{"compound": "amorphous SiO₂ surface model (OH coverage = 4.1 nm⁻²)", "system": "band of the N-C stretch of CH2 bonded to C and N (mixed with the N-C stretch of CH3 bonded to N; the higher in wavenumber of 2 such; one mode per cell) at the reacting site before the step (O)2Hf(NEtMe)2* + H2O → (O)2Hf(NEtMe)(OH)* + HNEtMe (earlier: Hf(NEtMe)4 binds at O-H and loses NEtMe as HNEtMe, then the grafted group loses NEtMe as HNEtMe to another O-H), computational cell 1.5 nm² in area", "method": "rev-vdW-DF2", "remark": "one small patch, and a learned potential made the glass", "bond length averaged over the stretching bonds [Å]": 1.469}
{"compound": "rock-salt PbS", "system": "substitutional Cu impurity at the Pb site (Cu_Pb)", "method": "DD-RSH-CAM", "distance between Cu and its nearest neighbor S in the -1 charge state [Å]": 2.35, "off-center displacement of Cu (charge state -1) [Å]": 1.18}